First-principles data

When Si on the Co site in B2 FeCo (Pm3̄m) (on 1 of 16 sublattice sites) is calculated with DFT (r2SCAN), the near-Fermi-level density of states (DOS, window half-width ≈ 0.4 eV) is 0.499 states/eV per atom, the spin polarization around the Fermi energy is -47.55 %, the total spin magnetic moment of the cell is 74.7 μ_B and the maximum site-projected spin moment is 3.080 μ_B.